Calculated properties

Within PET-MAD-S 1.6 (machine-learned potential), RuRhAl$_2$ (space group Pm, No. 6) is found to have an energy difference ΔE with respect to the P2/m phase of -2.89 meV per atom. As measured, unstrained GeO2 (rutile, P42/mnm) has a highest zone-centre phonon of 870 cm⁻¹ (single crystal, B2g, Raman). Within SevenNet-l3i5 (machine-learned potential), rutile GeO2 (space group P42/mnm) (+1.6% uniaxial strain along [100], other dimensions held) (remark: without LO-TO splitting) is found to have a highest-frequency Γ mode without LO–TO splitting of 775 cm^-1. TiCo (space group Pm-3m, No. 221) (+0.75% (001) biaxial strain) was studied in DFT (PBEsol) (remark: doubtful), where its total magnetic moment per atom equals 0.37 Bohr magnetons per atom. Within Tersoff (force field), ordered Ge$_{0.25}$Si$_{0.75}$ (space group Cm, No. 8) ([100] axis strained uniaxially by +0.75%) is found to have a mean atomic volume of 20.7 Å³ per atom. ordered CdS$_{0.5}$Se$_{0.5}$ (space group Cm, No. 8) (under +1.5% shear between [100] and [010]) was studied in GLLB-SC, where its theoretical band gap equals 1.75 eV. Within DFT (PBEsol), InAl$_3$AsBi$_3$ (space group Cm, No. 8) (+1.2% (001) biaxial strain) is found to have a theoretical band gap of 0.00 eV. RbO$_4$I (space group F-43m, No. 216) was studied in DFT (PBE) (remark: doubtful), where its directionally averaged hole effective mass (harmonic mean) equals 2.926 m_e. Ni$_2$TaSi (space group P4mm, No. 99) was studied in DFT (PBE), where its density of states within about 0.2 eV of the Fermi energy equals 0.743 states/eV per atom, its avg. Fermi velocity v$_F$ equals 3.544 10⁵ m/s, its G$_{VRH}$ equals 39.64 GPa, its isotropic Young's modulus in the Voigt–Reuss–Hill (VRH) scheme equals 111.5 GPa, its ν$_{VRH}$ equals 0.406 and its polycrystalline longitudinal sound velocity equals 4.874 km/s.